{"compound": "hydroxylated monoclinic HfO2(001), with 7.6 bridging OH per nm²", "system": "surface Hf atom (bonded to 7 O; 1.4 Å below the adsorbate-free surface's top heavy atom) beside reacted XeF2 (split into Xe (with no bond to the surface) and 2 × F (on Hf)), coverage 0.95 per nm²", "method": "PBEsol ΔSCF on r2SCAN+rVV10 geometries", "remark": "its lab check passed, but had no case like this; its calibration, in a metal, may not carry over; other products may be lower; less sure for a transition metal in a compound", "E_B(Hf 4f7/2) (adsorbate-free surface E_vac = 0, calibrated to one experimental line) [eV]": 20.77}
{"compound": "CH3O on C2H5-precovered Ru(0001) (5.9 C2H5/nm²)", "system": "in-plane cell area 1.02 nm²", "method": "optB88-vdW//rev-vdW-DF2", "remark": "the same calculation in rev-vdW-DF2 missed its lab check on clean surfaces", "reaction energy to form it from the gases CH4, H2O and H2 [eV]": 0.93, "adsorption energy difference from the bare surface (positive if weaker) [eV]": 0.65}
{"compound": "organosilica glass (SiCOH) with Si:CH3 = 3:1 (model composition Si30C10O55H30)", "system": "reaction Si-O + CH3OH → Si-OCH3 + H-O of one molecule with one Si-O bond, for one representative 1.64 Å Si–O bond, attacked Si coordinated by 3 O and 1 C, leaving O by 2 Si, Si–O–Si angle 132°", "method": "transition-state theory on r2SCAN+rVV10", "remark": "not checked against measurements; the glass is a bond-switching model; no tunnelling or back reaction", "log10 of the frequency factor in s⁻¹ at 25 °C, zero-point term included": 13.1, "log10 rate coefficient (s⁻¹, molecule already at the bond, 400 °C)": -0.3, "log10 per-bond rate (s⁻¹, equilibrated with 1 bar of gas, 400 °C)": -4.3, "log10 of the frequency factor in s⁻¹ at 400 °C, zero-point term included": 12.1, "log10 rate coefficient (s⁻¹, molecule already at the bond, 900 °C)": 4.7, "log10 per-bond rate (s⁻¹, equilibrated with 1 bar of gas, 900 °C)": -0.4}
{"compound": "hexagonal boron nitride", "system": "(C_N–C_N) defect complex, at the measured lattice, charge +1, spin 1/2, about C2v symmetry, nucleus: B with 2 N at 1.42 to 1.43 Å and 1 C at 1.52 Å, 1.52 Å from the atom with the most spin, mean of 2 alike", "method": "DFT-HSE06", "remark": "in a test radical the isotropic part was over 25% off the all-electron value", "a_iso(¹¹B) [MHz]": -8.05, "axial part b of the boron-11 hyperfine tensor (where A∥ = a + 2b) [MHz]": -0.96}
{"compound": "tantalum phosphide (TaP)", "space_group": "I41md, No. 109", "system": "freestanding 3.04 nm thick membrane with (112) surface orientation, made, 28 atomic layers thick, inequivalent surfaces, Ta termination on top, current in the [11-1] direction at 300 K", "method": "RPBE on rescaled r2SCAN geometries", "remark": "not checked against measurements; functionals differ widely on its moments", "ballistic conductance per unit width [G₀/nm]": 4.03, "ballistic conductance normalised to cross-sectional area [×10¹⁵ S/m²]": 0.102, "conductance per unit cross section relative to bulk in the ballistic limit": 3.30, "conductivity normalised by its bulk value at the same constant τ": 1.71, "percentage of ballistic conductance carried by majority-spin electrons [%]": 49}
{"compound": "Ir(111) (clean)", "system": "band of the antisymmetric Mo-F stretch of F bonded to Mo (the lower in wavenumber of 2 such; one mode per cell) at the reacting site after the step MoF6 → MoF5* + F*, in-plane cell area of 1.0 nm²", "method": "DFT-PBEsol", "remark": "not checked against measurements; the product may have lower forms", "IR intensity per cell with the field normal to the surface [km/mol]": 0.1}
{"compound": "the aqueous cleavage of the Si-N bond of Si(OSi(OH)3)(OH)2-NHSiH3 (a cluster model of nitride with silica on it) by HF with HCl", "system": "3 further explicit waters, etchant at 1 mol/L, its parts already together, associative path", "method": "LC-ωPBE-D3(BJ)/SMD//B3LYP-D4", "remark": "this method missed its lab check; ωB97M-V's Si-N barriers are far below those from measured etch rates", "Δ‡G at 25 °C (greatest increase from the reactants or any preceding local minimum) [kJ/mol]": 27.5, "lg(k/s⁻¹) per bond from Eyring theory at 25 °C and c(preassociated etchant) = 1 mol/L": 8.0}
{"compound": "SiH3 adsorbed on Ni/Si-terminated NiSi(111) precovered with 1.9 ethylcyclopentadienyl groups per square nanometre", "system": "in-plane cell area 1.54 nm²", "method": "rev-vdW-DF2", "remark": "this method missed its lab check on clean surfaces; the clean surface's cell may differ in width", "adsorption energy difference from the bare surface (positive if weaker) [eV]": 0.01}